Task: estimate the ωB97M-V//r²SCAN+rVV10 result for ClF3 adsorbed on aminated monoclinic HfO2(001), with 3.8 bridging NH2 and 3.8 bridging OH per nm² (coverage 0.95 per nm², reacted: split into FCl (unbound) and 2 × F (on Hf), 2 Cl-F bonds opened) (remark: not checked against measurements; the surface is metastable, as it has a lower form; other products may be lower).
Answer: reactive adsorption energy from the gas (negative if exothermic) -4.22 eV

Q: What does RPBE on rescaled rev-vdW-DF2 geometries give for a layer of atomic O on the W(110) surface (θ_O = 5.3 atoms/nm²) (remark: the same calculation in rev-vdW-DF2 missed its lab check on pure metals)?
A: The mean adsorption energy per O atom (O taken from gaseous H2O minus H2, negative if exothermic) is -1.45 eV.